Simulation summary

crystal; symmetry; lab value; method; result
monoclinic ScFeRbF₆; C2; -; r²SCAN+U shifted to the HSE06 gap; "principal refractive index at 589 nm (axis nearly normal to the ab plane) 1.43; RI at 589 nm (along b) 1.45; refractive index at 589 nm in a direction 7° from the a axis 1.45"
fülöppite Pb₃Sb₈S₁₅; -; -; r²SCAN+rVV10 shifted to the HSE06 gap; "principal refractive index at 589 nm (axis inclined 16° to c) 3.27; refractive index at 589 nm in a direction 21° from the a axis 3.79; RI at 589 nm (along b) 3.89"
orthorhombic Nd₄GeO₈; Pnma; -; r²SCAN shifted to the HSE06 gap; "refractive index along the a axis at 589 nm 1.98; RI at 589 nm (along b) 1.96; refractive index for 589 nm light polarised parallel to the c-axis 2.01"
monoclinic RhCdF₅; C2/c; -; r²SCAN shifted to the HSE06 gap; "RI at 589 nm (along b) 1.67; refractive index at 589 nm in a direction 13° from the a axis 1.70; principal refractive index at 589 nm (axis inclined 10° to c) 1.74"
monoclinic C₆H₆N₄S₂; P2₁/c; -; r²SCAN+rVV10 shifted to the HSE06 gap; "refractive index (589 nm, nearly ⊥ bc plane) 1.84; RI at 589 nm (along b) 1.93; principal refractive index at 589 nm (axis inclined 4° to c) 2.39"
tetragonal Mn₂CaO₄; I4₁/a; Mn2CaO4 (marokite, Pbcm): refractive index = 2.07 (at 589 nm, least principal value); r²SCAN+U shifted to the HSE06 gap; "ordinary index no at 589 nm (E ⊥ c) 2.04; refractive index for 589 nm light polarised parallel to the c-axis 2.20"
rhombohedral C₁₈H₄₈GeSi₄; R3; -; r²SCAN+rVV10 shifted to the HSE06 gap; "ordinary index no at 589 nm (E ⊥ c) 1.70; refractive index for 589 nm light polarised parallel to the c-axis 1.71"
CaIrAsO6; P-31c; -; r²SCAN shifted to the HSE06 gap; "ordinary index no at 589 nm (E ⊥ c) 0.73; refractive index for 589 nm light polarised parallel to the c-axis 2.48"